trigonal SnPt2S2Se4 (P3m1) (+1.5% uniaxial strain along [0001], other dimensions held) was studied in DFT (LDA), where its theoretical Eg equals 0.0 eV.
stannite Cu2ZnSiTe4 (-1.5% biaxial strain in the (110) plane) was studied in DFT-PBEsol (remark: doubtful: the gap is so narrow that the bands may be crossed or inverted), where its theoretical Eg equals 0.0 eV. In the lab, unstrained Cu2ZnSiTe4 (tetragonal, I-42m) shows a band gap of 1.47 eV.